first transition state in the aqueous cleavage of the Si-O bond of Si(OH)3-OSi(OH)3 (a cluster model of SiO2) by acid hydrolysis with H3O⁺, 1 further explicit water, etchant at 1 mol/L, associative path; at this point: Si-O forms and H transfer / ωB97M-V/SMD//B3LYP-D4 / WBI(Si–O_leaving) 0.48 / net atomic charge of the silicon centre from intrinsic atomic orbitals 1.91 e / leaving O atom charge (IAO) -0.90 e / WBI of the forming Si–O bond 0.32
Cu in Fm-3m, Zn-O pair (Zn on Cu's site and interstitial O), 108-site supercell / PBEsol on rescaled r2SCAN geometries (remark: not checked against measurements) / maximum binding energy among the configurations examined (attraction positive) 0.061 eV
pristine surface of amorphous InGaZnO<sub>4</sub>, surface Ga atom (bonded to 4 O, and to N of the adsorbate; 2.0 Å below the adsorbate-free surface's top heavy atom) beside intact adsorbed In(NMe2)3, at a coverage of 0.86/nm² / r2SCAN ΔSCF on r2SCAN+rVV10 geometries (remark: its lab check passed, but had no case like this; one small patch, and a learned potential made the glass; its calibration, in a metal, may not carry over) / gallium 2p3/2 ionisation energy referred to the adsorbate-free surface's vacuum level after calibration against a single measured line 1123.16 eV
rhombohedral LaAlO3 in R-3c, vacancy of Al next to a vacancy of O, charge -1, atom: O with 1 Al at 1.83 Å and 4 La at 2.39 to 2.76 Å, 2.0 Å from the defect / r2SCAN ΔSCF (remark: such values missed their lab check) / O 1s binding energy shift with respect to the pristine bulk -1.02 eV / initial-state O 1s binding-energy shift with respect to the pristine crystal -0.79 eV / final-state term of the O 1s CLS (referenced to the defect-free bulk) -0.23 eV
gas-phase DEA reaction RhO(OH)<sub>2</sub> + e⁻ → Rh(OH)<sub>2</sub>⁻ + O / r2SCAN-D4//ωB97X-D3(BJ) (remark: not checked against measurements) / thermochemical reaction threshold ΔE(0 K) 2.60 eV
single gas-phase pair of neutral Se atoms, lowest electronic state obtained, classical binary collision, repulsive part of the potential only, energy in the centre-of-mass frame / scalar-relativistic Hartree-Fock (remark: not checked against measurements) / momentum-transfer cross section at 100 eV 4.26 Å² / momentum-transfer cross section at 300 eV 2.58 Å² / momentum-transfer cross section at 1000 eV 1.41 Å² / momentum-transfer cross section at 3000 eV 0.739 Å²
Si(100)-(2×1), with one H on each dimer atom, etch step (*Ge)(*Si)(*SiH)SiF + HF(g) → (*Ge)(*SiH)SiF2 + *SiH (HF breaking the Si-Si back bond; Ge in place of one of the site's Si neighbours), 1.18 nm² cell / r2SCAN+rVV10 / difference in zero-point energy between the transition state and the adsorbed state (TS minus adsorbed) -0.12 eV / ZPVE correction to the saddle-point energy relative to isolated reactants -0.05 eV / ZPE correction to E<sub>ads</sub> before reaction 0.07 eV / reaction ZPE change, ΔZPE_rxn (product minus separated reactants) 0.02 eV
pair of neutral H and F atoms in vacuum, collision: head-on, energy: CM frame, electronic state: lowest found / scalar-relativistic LDA (remark: not checked against measurements) / distance of closest approach r<sub>0</sub> at E = 1 eV 0.599 Å / distance of closest approach r<sub>0</sub> at E = 3 eV 0.574 Å / distance of closest approach r<sub>0</sub> at E = 10 eV 0.515 Å / distance of closest approach r<sub>0</sub> at E = 30 eV 0.4216 Å / distance of closest approach r<sub>0</sub> at E = 100 eV 0.2938 Å / distance of closest approach r<sub>0</sub> at E = 300 eV 0.1782 Å
amorphous phase of In-Ga-Zn-O with 1:1:4 cation stoichiometry, O atom (bonded to 2 In, 1 Ga and 1 Zn; 2.72 Å from the defect) at an O vacancy (charge 0; the missing O was bonded to 1 In, 1 Ga and 1 Zn; nearest metals Ga at 1.4 Å, In at 1.8 Å, Zn at 2.5 Å, In at 3.5 Å and In at 3.5 Å) / LAK on r2SCAN geometries (remark: such values missed their lab check; a learned potential made the glass) / ¹⁷O C_Q 2.16 MHz
AuAl2 in Fm-3m, C trapped at a vacancy of Au / r2SCAN (remark: not checked against measurements) / log10 of the vacancy concentration per host atom required to trap 50% of the C at 100 °C -38.0 / log10 of the vacancy concentration per host atom required to trap 50% of the C at 400 °C -21.8 / log10 of the vacancy concentration per host atom required to trap 50% of the C at 800 °C -14.4
β-Ga2O3 in C2/m, Ir on Ga's site, on the 4i site with 6 O neighbours at a mean 2.00 Å / DD-RSH-CAM / minimum stable charge q<sub>min</sub> 0.00 e
decomposition of surface-bound C<sub>2</sub>H<sub>2</sub> to surface-bound CHC and hydrogen adatom on Rh(111) / harmonic transition-state theory on RPBE//rev-vdW-DF2 / base-10 logarithm of the forward reaction rate constant in s⁻¹ at 200 °C 3.3 / base-10 logarithm of the forward reaction rate constant in s⁻¹ at 300 °C 5.1 / base-10 logarithm of the forward reaction rate constant in s⁻¹ at 400 °C 6.4 / 300 °C reverse rate constant per site at unit coverages, log10(k/s⁻¹) 7.3 / log10 of the reactive uptake coefficient per gas-surface collision at T = 300 °C 0.0
beta-Si3N4 in P63/m, vacancy of N, in its lowest form at each charge / HSE06 (remark: not checked against measurements) / formation energy relative to the unstrained crystal at -1.5% hydrostatic volume strain, charge -1, Fermi energy at the valence band edge -75 meV / formation energy relative to the unstrained crystal at +1.5% hydrostatic volume strain, charge -1, Fermi energy at the valence band edge 61 meV / change in defect formation energy at -2% biaxial strain in the (001) plane for charge state -1, with the Fermi level at the VBM -606 meV / change in defect formation energy at +2% biaxial strain in the (001) plane for charge state -1, with the Fermi level at the VBM 543 meV / ΔE<sub>form</sub> (-1% strain, uniaxial stress ∥ [100], q = -1, E<sub>F</sub> at VBM, most stable orientation) -147 meV / ΔE<sub>form</sub> (+1% strain, uniaxial stress ∥ [100], q = -1, E<sub>F</sub> at VBM, most stable orientation) 16 meV
substitutional Sb on Si sites at the WSi<sub>2</sub>(110)/TiN(111) interface (tetragonal WSi<sub>2</sub>, Ti-terminated TiN), one solute per 0.71 nm² of interface, lattice-matched at 4:9 surface cells with a 0.2° twist, mismatch strain of 1.2% and 0.4% taken up by TiN / RPBE (remark: not checked against measurements; an idealized interface, with no sites tried inside the TiN) / energy of the solute at its most stable segregation site minus that on a substitutional site in bulk WSi<sub>2</sub> -0.76 eV
Si0.5Ge0.5(100)-(2×1), with one Cl on each dimer atom versus amorphous Al2O3 with 7.2 OH per nm², initial uptake of SiH2Cl2 with no inhibitor, precursor at 10 Pa / transition-state theory on r2SCAN+rVV10 (no better than guessing on published processes) (remark: this method missed its lab check on sticking probabilities; first steps on ideal surfaces, not a film's selectivity; one patch of a glass that a learned potential made; the limits are for a further step that takes 1 s or no time; the slab has a lower form; this approach missed its lab check on selectivity; uptake on Al2O3 may be too high; uptake on Cl-terminated SiGe may be too low) / common logarithm of the uptake rate on Cl-terminated SiGe normalized to that on Al<sub>2</sub>O<sub>3</sub> (lower limit, 400 °C) -27.0 / common logarithm of the uptake rate on Cl-terminated SiGe normalized to that on Al<sub>2</sub>O<sub>3</sub> (lower limit, 500 °C) -25.6 / common logarithm of the uptake rate on Cl-terminated SiGe normalized to that on Al<sub>2</sub>O<sub>3</sub> (lower limit, 600 °C) -24.3 / upper bound on the base-10 logarithm of the ratio of the uptake rate on chlorine-passivated SiGe to that on Al<sub>2</sub>O<sub>3</sub> at 400 °C -13.1 / upper bound on the base-10 logarithm of the ratio of the uptake rate on chlorine-passivated SiGe to that on Al<sub>2</sub>O<sub>3</sub> at 500 °C -11.7 / upper bound on the base-10 logarithm of the ratio of the uptake rate on chlorine-passivated SiGe to that on Al<sub>2</sub>O<sub>3</sub> at 600 °C -10.6
pair of neutral La and W atoms in vacuum, lowest state found, E(AB) − E(A) − E(B) / scalar-relativistic PBE0 (remark: not checked against measurements; lacks spin-orbit coupling, which matters here) / pair potential V(r) at r = 1.1 Å 193.0 eV / pair potential V(r) at r = 1.2 Å 122.1 eV / pair potential V(r) at r = 1.3 Å 76.92 eV / pair potential V(r) at r = 1.4 Å 47.49 eV / pair potential V(r) at r = 1.5 Å 28.37 eV / pair potential V(r) at r = 1.6 Å 16.08 eV